First-principles data

When orthorhombic Mg6ZnGa5 (Cmmm, orthorhombic) is calculated with r²SCAN, the lightness (L*) is 87, the a* coordinate in CIELAB color space is 5, the CIELAB b* (+ yellow, − blue) is -5 and the CIELAB chroma is 7.